DFT results

With DFT-r2SCAN, we obtain for Al impurity at the Sigma 11 (332) symmetric tilt boundary about [1-10] in fcc Cu (Cu substitutional site, 1.1 Å off the boundary plane, 1 solute/1.20 nm²) (remark: this method missed its lab check) an E_seg vs. substitutional solute in bulk Cu (E_seg < 0: segregation favored) of -0.01 eV.